formula  space group  case  method  remark  result
wurtzite GaN  P6_3mc  Mg on the Ga site neighboring Li on the Ga site, total spin moment of 1 μB in the 0 charge state and 2 μB in the -1 charge state, with a metastable structure in the -1 charge state  HSE06  such values missed their lab check  relaxation energy (charge 0, from the geometry of charge -1) 1.02 eV; Huang Rhys factor (charge 0, from the geometry of charge -1) 37; effective phonon energy (charge 0, along the 0/-1 configuration coordinate) 25 meV; effective phonon energy (charge -1, along the 0/-1 configuration coordinate) 27 meV; emission width at 0 K (hole capture at charge -1) 0.43 eV
o-HfO2  Pca2_1  N on the O site, O site in a shell of 3 Hf, mean radius 2.10 Å, charge states +2 and +1 with net moments of 1 μB and 0 μB respectively, the +1 state being metastable  HSE06  such values missed their lab check  relaxation energy (charge +2, from the geometry of charge +1) 1.25 eV; Huang Rhys factor (charge +2, from the geometry of charge +1) 31; effective phonon energy (charge +2, along the +2/+1 configuration coordinate) 35 meV; relaxation energy (charge +1, from the geometry of charge +2) 1.23 eV; Huang Rhys factor (charge +1, from the geometry of charge +2) 34; effective phonon energy (charge +1, along the +2/+1 configuration coordinate) 31 meV
alpha-quartz SiO2  -  Sn on the Si site neighboring Ge on the Si site, spin-polarized, total moment 1 μB at charge state -1 and 0 μB at charge state -2  HISS  the same atoms are lower as another defect; such values missed their lab check  relaxation energy (charge -1, from the geometry of charge -2) 1.61 eV; Huang Rhys factor (charge -1, from the geometry of charge -2) 49; effective phonon energy (charge -1, along the -1/-2 configuration coordinate) 27 meV; relaxation energy (charge -2, from the geometry of charge -1) 1.61 eV; Huang Rhys factor (charge -2, from the geometry of charge -1) 49; effective phonon energy (charge -2, along the -1/-2 configuration coordinate) 27 meV
monoclinic Ga2O3  -  Bi on the Ga site, 6-fold O-coordinated Ga site, mean distance 2.00 Å, total magnetic moment 1 μB for q = +1 and 0 μB for q = 0  HISS  such values missed their lab check  relaxation energy (charge +1, from the geometry of charge 0) 1.07 eV; Huang Rhys factor (charge +1, from the geometry of charge 0) 21; effective phonon energy (charge +1, along the +1/0 configuration coordinate) 44 meV; relaxation energy (charge 0, from the geometry of charge +1) 1.16 eV; Huang Rhys factor (charge 0, from the geometry of charge +1) 24; effective phonon energy (charge 0, along the +1/0 configuration coordinate) 43 meV
beta-Si3N4  P6_3/m  O interstitial neighboring O on the N site, 3-fold Si-coordinated N site, mean distance 1.73 Å, total magnetic moment 1 μB for q = 0 and 0 μB for q = -1  HSE06  from an extrapolated curve; such values missed their lab check  relaxation energy (charge 0, from the geometry of charge -1) 1.46 eV; Huang Rhys factor (charge 0, from the geometry of charge -1) 33
zinc-blende GaAs  -  H interstitial neighboring Cu on the Ga site, spin-polarized, total moment 1 μB at charge state 0 and 0 μB at charge state -1  HSE06  from an extrapolated curve; such values missed their lab check  relaxation energy (charge 0, from the geometry of charge -1) 0.07 eV; Huang Rhys factor (charge 0, from the geometry of charge -1) 5.3
InGaZnO4  P2/m  O interstitial neighboring an O interstitial, ordered-cation model, N↑ − N↓ equivalent to 1 μB at q = -1 and 0 μB at q = -2  HSE06  one charge is never the lowest (negative U); the pair isn't bound at some charges; such values missed their lab check  relaxation energy (charge -1, from the geometry of charge -2) 1.07 eV; Huang Rhys factor (charge -1, from the geometry of charge -2) 31; effective phonon energy (charge -1, along the -1/-2 configuration coordinate) 30 meV; relaxation energy (charge -2, from the geometry of charge -1) 1.30 eV; Huang Rhys factor (charge -2, from the geometry of charge -1) 35; effective phonon energy (charge -2, along the -1/-2 configuration coordinate) 33 meV
diamond cubic Si  Fd-3m  Sb on Si's site next to Te on Si's site, net spin 1 μB at charge +2 and 0 μB at charge +1  HISS  it has rearranged away from the named sites; the pair isn't bound at some charges; such values missed their lab check  relaxation energy (charge +2, from the geometry of charge +1) 0.61 eV; relaxation energy (charge +1, from the geometry of charge +2) 0.35 eV
monoclinic ZrO2  P2_1/c  Se on the O site, O site in a shell of 3 Zr, mean radius 2.09 Å, charge states +4 and +3 with net moments of 0 μB and 1 μB respectively, the +4 state being metastable  DD-r2SCAN  it has rearranged away from the named sites; one charge is never the lowest (negative U); such values missed their lab check  relaxation energy (charge +4, from the geometry of charge +3) 2.14 eV; Huang Rhys factor (charge +4, from the geometry of charge +3) 40; effective phonon energy (charge +4, along the +4/+3 configuration coordinate) 51 meV; relaxation energy (charge +3, from the geometry of charge +4) 1.64 eV; Huang Rhys factor (charge +3, from the geometry of charge +4) 70; effective phonon energy (charge +3, along the +4/+3 configuration coordinate) 21 meV
ordered Hf0.5Zr0.5O2  Pc  H interstitial neighboring Y on the Zr site, total spin moment of 1 μB in the +1 charge state and 0 μB in the 0 charge state, with a metastable structure in the 0 charge state  DD-r2SCAN  the same atoms are lower as another defect; from an extrapolated curve; such values missed their lab check  relaxation energy (charge +1, from the geometry of charge 0) 1.13 eV; Huang Rhys factor (charge +1, from the geometry of charge 0) 34
α-Al2O3  R-3c  Ga on Al's site next to a vacancy of O, net spin 1 μB at charge -1 and 0 μB at charge -2  HSE06  such values missed their lab check  relaxation energy (charge -1, from the geometry of charge -2) 1.50 eV; Huang Rhys factor (charge -1, from the geometry of charge -2) 43; effective phonon energy (charge -1, along the -1/-2 configuration coordinate) 28 meV; relaxation energy (charge -2, from the geometry of charge -1) 1.46 eV; Huang Rhys factor (charge -2, from the geometry of charge -1) 40; effective phonon energy (charge -2, along the -1/-2 configuration coordinate) 29 meV